Computed values

- monoclinic LaCuSe$_2$(1 1 1) surface (P2$_1$/c): r²SCAN+rVV10 surface formation energy 0.68 J/m2
- SnGeO4 (Cmmm): G0W0 from r²SCAN, before the exciton one-shot GW bandgap before subtracting the exciton binding energy 3.50 eV
- tetragonal SrInBi$_2$ (P4/nmm): r²SCAN+rVV10 Wulff-shape surface energy Σγ_hkl A$_{hkl}$/ΣA_hkl 0.395 J/m2, flatness of the equilibrium crystal shape 1, Wulff shape elongation 1.15, sphericity Ψ of the equilibrium particle shape 0.93, formation energy ΔE$_f$ for a 5 nm crystallite -0.384 eV/atom
- LuInO3 (P63cm): the study of doping limits (r²SCAN, against HSE06's band edges) n-type dopability limit below the conduction-band minimum (CBM) -1.05 eV, p-type doping limit above the VBM 0.94 eV, lower of the n-type and p-type doping limits -1.05 eV
- orthorhombic BaCuZn$_2$ (Cmcm): r²SCAN magnetic moment per atom 0.00 μB per atom
- rhombohedral MgAg$_3$In$_3$ (R3m): r²SCAN magnetic moment per atom 0.00 μB per atom
- rhombohedral Rb$_2$Sn$_2$O$_3$ (R$\bar{3}$m): rev-vdW-DF2 ρ 4.64 g/cc, E$_{hull}$ (compound itself excluded from the hull) 5 meV atom⁻¹
- cubic Sr$_7$CaSn$_8$F$_{48}$ (Fm$\bar{3}$m): r²SCAN0 volume 20.4 Å^3/atom
- monoclinic Tl$_2$Ti$_4$O$_9$ (C2/m): r²SCAN ΔH$_f$ -2.83 eV/atom
- cubic HfZn(1 0 0) surface (Pm$\bar{3}$m): r²SCAN surface formation energy 2.10 J/m2
- orthorhombic Mg$_2$AsN$_3$(0 0 1) surface (Cmc2$_1$): r²SCAN (remark: may be polar) surface formation energy 1.79 J/m2
- SrTa4O11 (P6322): HSE06 computed min. direct gap 5.21 eV, computed E$_g$ (with SOC) 4.88 eV
- orthorhombic Ca$_3$Cu$_3$Ga$_8$ (Immm): r²SCAN bulk modulus B$_0$ 72 GPa
- hexagonal Tc$_3$Ni(10$\bar{1}$0) surface (P6$_3$/mmc): r²SCAN adsorption energy of the undissociated H$_2$O molecule with the r²SCAN meta-GGA -0.71 eV
- tetragonal V$_2$Ru(1 0 3) surface (I4/mmm): r²SCAN surface formation energy 2.99 J/m2
- monoclinic Bi$_{24}$HfSb$_7$Se$_{48}$ (Cm): r²SCAN+rVV10 magnetic moment per atom 0.00 μB per atom
- tetragonal AgZn$_2$InS$_4$ (I$\bar{4}$2m): r²SCAN computed band gap E$_g$ 1.52 eV; vs experiment: Ag0.5In0.5ZnS2 (alloy): optical gap 1.95 eV (solid solution of ZnS and AgInS2)
- orthorhombic KGdMo$_2$O$_8$ (Pbcn): r²SCAN ρ 4.54 g/cc, E$_{hull}$ (compound itself excluded from the hull) -38 meV atom⁻¹, cohesion energy 5.85 eV/atom
- orthorhombic NdLuO$_3$ (Pnma): HSE06 (remark: 4f moments left out) magnetic moment per atom 0.00 μB per atom
- Nd5Ir2Pb (I4/mcm), (001) surface: r²SCAN surface formation energy 0.78 J/m2
- monoclinic BaV$_3$O$_8$ (P2$_1$/m): HSE06 magnetic moment per atom 0.00 μB per atom
- orthorhombic HfTaN$_3$ (Pnma), start: HSE06: G0W0 from HSE06 smallest direct quasiparticle gap from G0W0 on top of HSE06 0.62 eV, excess of the smallest direct quasiparticle bandgap over the fundamental one in one-shot GW from HSE06 0.00 eV
- Ba6PtTi5O18 (P3m1), ion: O, by: vacancy, directions: 1: a learned potential (on structures that it relaxed and DFT didn't) O vacancy migration barrier along the lowest-energy path (machine-learning potential) 1.52 eV
- hexagonal NdCuIn (P$\bar{6}$2m): r²SCAN ρ 7.95 g/cc, E$_{hull}$ (compound itself excluded from the hull) -11 meV atom⁻¹, DOS at the Fermi level 0.54 per eV per atom